DFT results

Within r²SCAN+rVV10, LaHP2O7·3H2O (space group Aea2) is found to have a layer electron affinity of 1.93 eV, a layer thickness between outermost nuclei of 8.18 Å, a layer spacing in the crystal of 9.10 Å and a shortest contact between layers of 1.75 Å. A complex of Zn replacing Ga and a Ga vacancy in 3C-gallium phosphide was studied in HSE (remark: Zn_Ga–v_Ga(0) can rearrange into a lower defect; the host may rearrange around Zn_Ga–v_Ga(0); Zn_Ga–v_Ga can rearrange into a lower defect; v_Ga can rearrange into a lower defect), where its binding energy (positive if they attract) (Zn_Ga(-1) + v_Ga(0) + h⁺ → Zn_Ga–v_Ga(0)) equals 0.78 eV. A neutral W vacancy in La6 O12 W1 (space group R-3) (tungsten chemical potential at its upper limit) was studied in r²SCAN, where its unrelaxed formation energy equals 19.67 eV and its change of net moment equals 2 μB. a (001)-oriented Li6 Nb2 O7 surface (space group P-1) (outermost layer Li, subsurface O) was studied in r²SCAN (remark: The ionisation energy lies outside the usual range, so it may be wrong), where its surface energy equals 0.63 J/m². Within HSE, the (100) surface of MgB4 (space group Pnma) (ending in MgB over 2 B, from the bulk band edges) is found to have an ionization potential of 2.75 eV. An O vacancy in O7 Sn1 Ti3 (space group P21/m) (Wyckoff 2e, x = 0.34, y = 0.25, z = 0.45) was studied in HSE (remark: further charges may be stable; By its imaginary polar vibration the perfect crystal would distort at 0 K, and these numbers are for the undistorted form), where its transition level above valence band (+2/0) equals 2.08 eV and its transition level below conduction band (+2/0) equals 0.45 eV. Within r²SCAN, a (100)-oriented Al1 H2 Na3 O9 P2 surface (space group C2/m) (outermost layer a half-occupied layer of Na, subsurface 2 O) is found to have a surface energy of 0.62 J/m². Within r²SCAN+U, a (110)-oriented Hf1 Mo1 O4 surface (space group C2/m) (outermost layer O, subsurface Hf, from the bulk band edges) is found to have an electron affinity of 5.19 eV. a (31-42)-oriented β-Ba3Y(BO3)3 surface (outermost layer Ba (out of Ba3B3O4), subsurface O, a half-occupied layer of O, a half-occupied layer of O, Ba2B3O4 (out of Ba3B3O4) and O) was studied in r²SCAN, where its outer atoms move out from slab middle (Ba) equals -0.22 Å. a (311)-oriented O8 P2 Sr1 Ti1 surface (space group C2/c) (outermost layer a half-occupied layer of O, subsurface a half-occupied layer of O and O, from the bulk band edges) was studied in HSE, where its electron affinity equals 4.53 eV. Within r²SCAN, a random solid solution of Ti0.5Zr0.5B2 (space group P6/mmm) is found to have a mean nearest neighbour distances (Ti–B) of 2.45 Å and a mean nearest neighbour distances (Zr–B) of 2.49 Å. a (110)-oriented C1 Ru3 Zr1 surface (space group Pm-3m) (outermost layer ZrRuC, subsurface 2 Ru and, on the other side, outermost layer 2 Ru, subsurface ZrRuC) was studied in r²SCAN, where its mean surface energy equals 2.91 J/m² and its mean tensile surface stress averaged over directions equals 2.2 N/m. Within r²SCAN, a (100)-oriented Cu1 La5 O7 S5 Ti2 surface (space group Pnma) (outermost layer S, subsurface O) is found to have a surface energy of 0.86 J/m². Within HSE, F replacing Se in Sc2 Se2 Te1 (space group Immm) is found to have a transition level above valence band (+1/0) of 1.32 eV and a transition level below conduction band (+1/0) of 0.02 eV. A dilute Mg solute in La3TiBi5 (space group P63/mcm) was studied in r²SCAN+rVV10 (remark: it replaces Ti), where its heat of solution at saturation equals 0.27 eV and its change of volume equals 7.3 Å³ per solute atom. Ga vacancy in GaPoBr (space group P21/c) (in the growth that favours it most) was studied in r²SCAN+rVV10 with HSE06 band edges, where its formation energy with Fermi level at valence band top (charge +3) equals 0.99 eV, its formation energy with Fermi level at valence band top (charge +2) equals 1.21 eV, its formation energy with Fermi level at valence band top (charge +1) equals 1.10 eV, its formation energy with Fermi level at valence band top (charge 0) equals 1.95 eV, its formation energy with Fermi level at valence band top (charge -1) equals 3.02 eV and its formation energy with Fermi level at valence band top (charge -2) equals 4.53 eV. Within r²SCAN, a single Ge ↔ Sn site swap in Ca2 Ge2 Sn1 (space group P4/mbm) (charge: 0) is found to have an energy to exchange two nearby atoms of 0.65 eV. a (100)-oriented Al1 Ba2 S4 surface (space group P-1) (outermost layer S, subsurface AlS) was studied in r²SCAN+rVV10, where its filled surface states above valence top equals 0.21 eV and its tensile surface stress averaged over directions equals 0.5 N/m. a (010)-oriented antiferroelectric potassium cyanide surface (outermost layer KCN, subsurface KCN, from the bulk band edges) was studied in r²SCAN, where its ionization potential equals 6.54 eV. Within r²SCAN+rVV10, the (001) surface of anti-Ruddlesden–Popper Ba4As2O (space group I4/mmm) (ending in Ba over As) is found to have a filled surface states above valence top of 0.43 eV and a tensile surface stress averaged over directions of 1.3 N/m. Within r²SCAN+rVV10, a (10-14)-oriented trigonal antimony triiodide surface (outermost layer I (out of SbI2), subsurface a half-occupied layer of I, SbI (out of SbI2) and SbI2, from the bulk band edges) is found to have an ionization potential of 6.21 eV. Within r²SCAN with HSE06 band edges, a Cu-on-Mg antisite in Cu2 Mg1 Se4 Si1 (space group Pmn21) (at the allowed chemical potentials that minimize its formation energy) is found to have a formation energy with Fermi level at valence band top (charge 0) of 0.72 eV and a formation energy with Fermi level at valence band top (charge -1) of 0.84 eV. Within r²SCAN+rVV10, a (100)-oriented Bi2 O4 Sr1 surface (space group C2/m) (outermost layer Bi, subsurface 2 O) is found to have an outer atoms move out from slab middle (Bi) of 0.01 Å. Within r²SCAN with HSE06 band edges, C replacing O in beta-sodium gallate (4a position (0.04, 0.59, 0.36), optimal growth conditions for forming this defect) (remark: further charges may be stable) is found to have a formation energy with Fermi level at valence band top (charge +2) of -0.26 eV, a formation energy with Fermi level at valence band top (charge +1) of 2.03 eV, a formation energy with Fermi level at valence band top (charge 0) of 3.86 eV, a formation energy with Fermi level at valence band top (charge -1) of 7.70 eV and a formation energy with Fermi level at valence band top (charge -2) of 13.07 eV.